{"formula": "WPd3Rh5", "sg": "Imm2", "xc": "AM05", "electronic density of states near the Fermi level (within about 0.2 eV) [states/eV per atom]": 1.032}
{"formula": "BaCuPSe₄", "sg": "I4̄, tetragonal", "xc": "HSE", "conduction-band effective mass [m₀]": 1.50}
{"formula": "CuGaP₂Se₆", "sg": "P3̄1c, trigonal", "xc": "HSE06+D3", "calculated direct band gap [eV]": 1.367}
{"formula": "B₂SbAs", "sg": "P3m1, trigonal", "xc": "evGW0@PBEsol", "calculated E_g [eV]": 0.99}
{"formula": "Ba₂PbWO₆", "sg": "C2/m, monoclinic", "xc": "r²SCAN", "remark": "doubtful", "conduction-band effective mass [m₀]": 0.61}
{"formula": "CoPtAgAl₃", "sg": "I4/mmm, tetragonal", "case": "on the lattice of CoNiAgAl3", "xc": "HSE", "calculated E_g [eV]": 0.00}
{"formula": "La2TiZnAs2O2", "sg": "P-4m2", "case": "-1.5% uniaxial strain along [100]", "xc": "HSE", "calculated E_g [eV]": 0.00}
{"formula": "Co₄Pd", "sg": "R3̄m, rhombohedral", "xc": "r²SCAN", "ΔH_f [eV atom⁻¹]": 0.06}
{"formula": "chalcopyrite silver indium sulfide", "xc": "GGA-PBEsol", "remark": "doubtful: the gap is so narrow that the bands may be inverted", "conduction-band effective mass [m₀]": 0.06}
{"formula": "Ga5N2As3", "sg": "R3m", "xc": "r²SCAN", "ΔH_f [eV atom⁻¹]": -0.20}
{"formula": "ordered Cd₀.₅Zn₀.₅Se₀.₇₅Te₀.₂₅", "sg": "C2, monoclinic", "case": "+1% biaxial strain in the (001) plane", "xc": "HSE", "unit cell dimension a [angstrom]": 13.48, "b lattice parameter [angstrom]": 6.105, "c [angstrom]": 5.992, "crystal density [g/cm3]": 5.420, "average nearest-neighbor distance [angstrom]": 2.554, "minimum first-shell distance around Zn [angstrom]": 2.492}
{"formula": "UCoSb", "sg": "F4̄3m, cubic", "xc": "MACE-MPA-0 (machine-learned potential)", "average volume per atom [Å3/atom]": 21.0}
{"formula": "Ag₂SnSe₃", "sg": "Cmc2₁, orthorhombic", "xc": "HSE", "calculated direct band gap [eV]": 0.731}
{"formula": "InAl₄N₂P₃", "sg": "R3m, rhombohedral", "xc": "HSE", "calculated E_g [eV]": 0.64}
{"formula": "Nb₃MnFe₂", "sg": "P4/mmm, tetragonal", "xc": "PBEsol+SOC", "remark": "doubtful", "total magnetic moment per atom [Bohr magnetons per atom]": 0.29}
{"formula": "NiCuPTe₂", "sg": "Cmc2₁, orthorhombic", "case": "on the lattice of PtCuPTe2", "xc": "mBEEF", "electronic density of states near the Fermi level (within about 0.2 eV) [states/eV per atom]": 0.453}